Computed values

optB88-vdW predicts that ordered InGa<sub>0.5</sub>Al<sub>0.5</sub>O<sub>3</sub> (P-6m2, no. 187) (under uniaxial strain of +0.8% in the [0001] direction) has an electron band mass of 0.24 m_0.
PBEsol gives Cd3S2Se (Cm) an electron band mass of 0.09 m_0.